Calculations on Heusler Au2InTi with PBEsol yield a N(E) within ~0.2 eV of EF of 0.592 states/eV per atom, an average band velocity magnitude at EF of 3.941 10⁵ m/s, a Hill shear modulus of 24.53 GPa, a Young's modulus E in the Hill approximation of 69.64 GPa, a C11 of 148.1 GPa and a C12 of 142.7 GPa. With PBE, we obtain for rhombohedral Ge2SiTa (R-3m) a N(E) within ~0.2 eV of EF of 0.427 states/eV per atom and an average band velocity magnitude at EF of 5.957 10⁵ m/s.